According to VASP (PBEsol), GaAs–AlAs alloy (25% AlAs) doped with Be to 10^18.8 cm⁻³, grown at 400 °C, anion share 0.55 and a hydrogen partial pressure of 10^−1 bar, with a post-growth anneal at 400 °C (remark: in holes, at the solubility limit) has a log₁₀ of the upper limit on doping in cm⁻³ of 19.92.
At the DFT (r2SCAN) level, ScHfV2Si2 (I4mm, no. 107) shows a ΔHf of -0.7 eV/atom.
According to DFT (r2SCAN), the (001) surface of Sr3Pd2As2 (Immm) has a specific surface energy of 0.4 J/m^2.
According to DFT (r2SCAN), ordered Mg0.8Cd0.2O (C2/m, no. 12) has a theoretical density of 4.75 g/cm^3, an energy relative to the most stable decomposition products of 58 meV per atom and a cohesion energy of 4.78 eV/atom.